Calculated properties

Q: What does hybrid DFT (HSE06) give for interstitial titanium (Ti<sub>i</sub>) diffusion in HfO<sub>2</sub> (hafnium dioxide) [Pca2<sub>1</sub>] (path: the lowest for long-range travel along one line, charge +2) (remark: depends on the cell's size; a change of spin could lower the barrier; the supercell may bias an open shell's anisotropy; not checked against measurements)?
A: The ΔP<sub>min</sub>, lowest principal value of the transition-state elastic dipole tensor less the orientational average of the ground-state one (P > 0 for expansion) is -18.1 eV, the intermediate principal value of the saddle-point elastic dipole tensor relative to the orientation-averaged ground state (positive = expansive) is -3.8 eV and the maximum eigenvalue of the elastic dipole difference P<sub>saddle</sub> − ⟨P<sub>gs</sub>⟩, with ⟨ ⟩ the average over orientations (positive = expansive) is 14.6 eV.

Q: What does DFT-PBEsol give for interstitial antimony (Sb<sub>i</sub>) diffusion in AlN (aluminium nitride) (path: the lowest for long-range travel within one plane, charge -1) (remark: depends on the cell's size; a rival form or path lies close; not checked against measurements)?
A: The ΔP<sub>min</sub>, lowest principal value of the transition-state elastic dipole tensor less the orientational average of the ground-state one (P > 0 for expansion) is -6.4 eV, the intermediate principal value of the saddle-point elastic dipole tensor relative to the orientation-averaged ground state (positive = expansive) is -6.3 eV and the maximum eigenvalue of the elastic dipole difference P<sub>saddle</sub> − ⟨P<sub>gs</sub>⟩, with ⟨ ⟩ the average over orientations (positive = expansive) is 19.4 eV.